Calculated properties

Within r²SCAN-D4//ωB97X-D3(BJ), the gas-phase protolysis Ni(CH2CHCH2)Cp + HCOOH → Ni(HCOO)Cp + CH3CHCH2 (remark: the same calculation in ωB97M-V missed its lab check on transition metals' reaction enthalpies) is found to have a reaction enthalpy ΔHr (298 K) of -7.0 kJ/mol. magnesium-doped ZnO, hexagonal BN-like polymorph with planarity enforced, 16.7% cation-site doping (stress-free, one quasi-random Zn40Mg8O48 cell) was studied in DFT (PBEsol) (remark: not checked against measurements), where its cell length a equals 3.427 Å and its lattice parameter c equals 4.424 Å. the N-terminated rock-salt TaN(111) / CsCl-type RuAl(110) junction (listed from the bottom up, matched at 12:8 surface cells, strained by up to 2.2%, each crystal's close-packed rows turned from the last one's by 8°) was studied in r2SCAN meta-GGA (remark: this method missed its lab check; an idealized interface; it has moments that may be an artifact), where its adhesion energy of RuAl on TaN equals 1.68 J/m². Within transition-state theory on r²SCAN+rVV10 (no better than guessing on published processes), the initial uptake of tetrakis(dimethylamido)hafnium after the inhibitor acetic acid (100 Pa; a layer with a one-molecule gap in each cell wherever it stays) on clean W(110) vs. amorphous TiO₂ with 4.1 OH/nm² (precursor at 10 Pa) (remark: this method missed its lab check on sticking probabilities; first steps on ideal surfaces, not a film's selectivity; one patch of a glass that a learned potential made; this approach missed its lab check on selectivity; uptake on TiO2 may be too high; uptake on W(110) is rough) is found to have a log10 of the uptake rate ratio of W(110) to TiO₂ at 150 °C of -29.3, a log10 of the uptake rate ratio of W(110) to TiO₂ at 250 °C of -25.7 and a log10 of the uptake rate ratio of W(110) to TiO₂ at 350 °C of -22.6. Within r2SCAN meta-GGA, an O atom (bonded to 1 In, 1 Ga and 2 Zn; 3.32 Å from the defect) at an O vacancy holding two H (charge +2; as one H on metal and a hydroxyl; the missing O was bonded to 1 In and 3 Zn; nearest metals Zn at 1.9 Å, Zn at 2.0 Å, Zn at 2.4 Å, In at 2.6 Å and Ga at 3.1 Å) in amorphous oxide with a metal composition of In:Ga:Zn = 1:1:4 (remark: not checked against measurements; a learned potential made the glass; without the cell's charged background, about 0.2 eV higher per unit of positive charge; with the core hole its sign may differ) is found to have an initial-state oxygen 1s core-electron binding energy minus its mean value in the film without defects of 0.93 eV and an O 1s BE shift (initial state only, same atom, defective minus pristine) of 0.23 eV. The reaction Zn-O + HF → Zn-F + H-O of one molecule with one Zn-O bond in non-crystalline InGaZnO₄ (at one 1.99 Å bond picked as typical, with the attacked Zn bonded to 4 O, and the leaving O to 3 Zn and 1 In at angles of 107°, 108° and 126° to the bond) was studied in r²SCAN on r²SCAN+rVV10 geometries (remark: the same calculation in r2SCAN+rVV10 missed its lab check on reaction energies; a learned potential made the glass; other bonds change too; the search is unsure in glasses with a metal; the molecule falls apart with no barrier), where its reaction energy relative to the gas-phase molecule and the pristine glass (negative = exothermic) equals 0.26 eV. Within transition-state theory on optB88-vdW//r²SCAN+rVV10, the reaction [C2H3O2]* + Ru(tmm)(CO)3 → [C2H3O2]Ru(tmm)(CO)2* + CO (Ru(tmm)(CO)3 = tricarbonyl(trimethylenemethane)ruthenium) at a full inhibitor layer of acetic acid (bound by AcOH + OH* → C2H3O2* + H2O; 5.7 per nm²), less one molecule per cell, on OH-terminated wz-CoO(0001), 5.7 bridge-bonded OH per nm², a model for cobalt's native oxide (1.40 nm² cell, gas at 10 Pa) (remark: not checked against measurements; an unconfirmed saddle; this method nearly closes the oxide's gap; with estimated vibrations) is found to have a decadic logarithm of the rate coefficient in s⁻¹ for reaction out of the adsorbed state at 250 °C of -14.4. Within LC-ωPBE-D3(BJ)/SMD//B3LYP-D4 with no outer waters and a literature proton hydration energy, [In(C₅H₇O₂)(H₂O)₄]²⁺(aq) ⇌ [In(C₅H₇O₂)(OH)(H₂O)₃]⁺(aq) + H⁺(aq) (ligand, in any protonation state: acetylacetonate) (remark: the same calculation in ωB97M-V/SMD missed its lab check; the method's mean absolute error on like measurements is 4.1 log units; a structure keeps a stray imaginary mode) is found to have a pKa (25 °C) of 2.8. an extra Al atom in borophosphosilicate glass with three B and two P to 14 Si (mean over cells' lowest sites) was studied in DD-PBE0 on r²SCAN geometries (remark: not checked against measurements; the glass is a bond-switching model), where its transition level (3+/+) above Ev equals 3.34 eV and its donor level (+/0) above Ev equals 6.41 eV. An F atom (bonded to Si) of intact adsorbed SiF4 on Al₂O₃ (amorphous, 7.2 surface F per nm²) (coverage 0.90 per nm²) was studied in PBEsol ΔSCF on r²SCAN+rVV10 geometries (remark: its lab check passed, but had no case like this; one small patch, and a learned potential made the glass; the surface is metastable, as it has a lower form; at best metastable, as a reacted form is lower; a bond of the surface opens), where its F 1s XPS peak position on a binding-energy scale zeroed at the adsorbate-free surface's vacuum level and calibrated with one measured line equals 693.23 eV. Within transition-state theory on optB88-vdW//r²SCAN+rVV10, the reaction MoO2Cl* + H2 → MoHO2* + HCl on amorphous WO3 with 4.1 OH per nm² (a model of tungsten's native oxide), carrying the product of O-H* + MoO2Cl2 → O-MoO2Cl* + HCl (1.46 nm² cell, gas at 10 Pa) (remark: not checked against measurements; a lower path may exist; one patch of a glass that a learned potential made; the precursor's own reaction is doubtful) is found to have an Arrhenius activation energy of the surface reaction starting from the adsorbed state at 250 °C of 1.32 eV, a decadic logarithm of the rate coefficient in s⁻¹ for reaction out of the adsorbed state at 250 °C of -3.4, a log10 of the backward rate constant (s⁻¹) at 250 °C of 9.1 and a lg of the reactive collision probability at the surface at 250 °C of -15.6. Within harmonic transition-state theory on optB88-vdW//rev-vdW-DF2, the reaction Ti(N(CH3)2)2(NH2)Cl2* → Ti(N(CH3)2)2(NH2)Cl* + Cl* on N/Ti-terminated TiN(100) (remark: the same calculation in rev-vdW-DF2 missed its lab check on barriers) is found to have a log₁₀ of the forward rate constant kf (s⁻¹) at 200 °C of 6.7, a log₁₀ of the forward rate constant kf (s⁻¹) at 300 °C of 7.8, a log₁₀ of the forward rate constant kf (s⁻¹) at 400 °C of 8.5 and a log10 kb (s⁻¹ per site, unit coverages) at 300 °C of 6.4. Within r²SCAN+rVV10, Pca2₁ ZrO₂ with 6.25% Sc on cation sites, compensated by vacancies on 1.56% of O sites ((111) film at +1% biaxial strain, one quasi-random Zr30Sc2O63 cell, uniform polarization reversal through the tetragonal structure) (remark: this method missed its lab check; real films switch at far lower fields) is found to have an intrinsic coercive field from the maximum slope of the switching path, forward of 7.6 MV/cm and an intrinsic coercive field from the maximum slope of the switching path, backward of 7.3 MV/cm. Within ωB97M-V//ωB97X-D3(BJ), the gas-phase dissociative electron attachment e⁻ + HfI(NMe2)2 → Hf(NMe2)2 + I⁻ (remark: not checked against measurements) is found to have a thermochemical onset at 0 K of 0.66 eV. AlH₂F* on Ir(111) was studied in rev-vdW-DF2 (remark: a bond is so stretched that an adsorbate may be little more than its pieces), where its closest Al(ads)–Ir(surf) contact equals 2.45 Å, its closest H(ads)–Ir(surf) contact equals 1.62 Å and its length of the Al–F bond in the adsorbed state equals 1.65 Å. Within ωB97M-V//r²SCAN+rVV10, the reaction [C5H15N2Si]* + Ru(tmm)(CO)3 → [C5H15N2Si]Ru(tmm)(CO)2* + CO (Ru(tmm)(CO)3 = tricarbonyl(trimethylenemethane)ruthenium) at a full inhibitor layer of tris(dimethylamino)(methyl)silane (bound by SiMe(NMe2)3 + H* → SiC5H15N2* + C2H7N; 1.4 per nm²) on amorphous SiO2 with 4.1 OH per nm² (1.45 nm² cell) (remark: not checked against measurements; one patch of a glass that a learned potential made; the slab has a lower form) is found to have an energy change of reaction from isolated reactants to adsorbed products of 0.25 eV and a reaction energy from the separated reactants to the separated products of 0.48 eV. Within transition-state theory on RPBE, a single Mo adatom on two layers of pseudomorphic Ag on Ru(0001) (remark: not checked against measurements; a lower route may have been missed; a lower site may have been missed; the adatom is metastable, as it's lower once it enters or rearranges the surface; the added element's arrangement is assumed; the prefactor is assumed, and may be tenfold off; only a scale, as the barrier is under 3 kT) is found to have an adatom-surface atom exchange rate per path at 400 °C of 8.7e+11 s⁻¹. N_O in amorphous In-Ga-Zn-O (In:Ga:Zn = 10:1:1) (at an O site originally bonded to Ga at 1.87 Å, In at 2.19 Å, In at 2.31 Å) was studied in HISS (remark: a learned potential made the glass; not checked against measurements, and a related check on crystals missed; a single hole may be bound too weakly; one site in one model), where its U_eff equals 0.93 eV. Within LAK on r²SCAN geometries, an O atom (bonded to 1 In and 3 Zn; 3.38 Å from the defect) at interstitial H (charge +1; as a hydroxyl; nearest metals Zn at 2.5 Å, Zn at 2.6 Å, In at 2.7 Å, In at 3.0 Å and Zn at 3.3 Å) in amorphous In-Ga-Zn oxide (In:Ga:Zn = 5:1:6) (remark: such values missed their lab check; a learned potential made the glass) is found to have a C_Q (e²qQ/h) of ¹⁷O of 2.55 MHz. Within r²SCAN+rVV10, InMe3 adsorbed on AlN(0001), with NH2 on three in four of the top Al atoms and NH3 on the rest (coverage 1.00 per nm², intact) (remark: the slab has an unscreened polarization field) is found to have a surface distortion energy of 0.20 eV, a deformation energy of the adsorbate of 0.20 eV, an interaction energy of the deformed adsorbate and surface of -1.31 eV and a nonlocal dispersion contribution to the adsorption energy of -0.39 eV. one rhodium atom on an unsupported 1T-TiS₂ monolayer with two sulfur vacancies, one on each side, at the closest possible distance was studied in HSE06+rVV10 on r²SCAN+rVV10 geometries (remark: not checked against measurements; the empty opening is metastable; a trap on the path costs more to leave; assumes that the spin changes freely), where its penetration barrier through the sheet from the landing site equals 0.37 eV. monoclinic (P21/c) Hf0.5Zr0.5O2 with N on 1.56% of the anion sites and F on 1.56% of the anion sites (stress-free, one quasi-random Hf16Zr16O62NF cell) was studied in HSE06 hybrid DFT (remark: not checked against measurements), where its average ion-clamped dielectric constant ε∞ equals 4.40. the aqueous conversion of [NbO(O2)(OH)3(H2O)]²⁻ (distorted pentagonal bipyramidal, singlet, ligand bound by 2 O) to [NbO(O2)(OH)3]²⁻ (pentagonal pyramidal, singlet, ligand bound by 2 O) (balanced by liquid water; ligand, in any protonation state: peroxide) was studied in r²SCAN-D4/SMD//B3LYP-D4 with no outer waters (remark: not checked against measurements), where its standard Gibbs free energy change at 25 °C equals -4.7 kJ/mol. Within RPBE//rev-vdW-DF2, the reaction Ru(CH3NC(CH3)NCH2)(Me-amd)(CO)2* → Ru(Me-amd)(CO)2* + CH3NC(CH3)NCH2* on Al-terminated RuAl(100) (Me-amd: N,N'-dimethylacetamidinate) (remark: this method puts whole depositions too far uphill) is found to have an energy of reaction with all species adsorbed separately of -1.45 eV.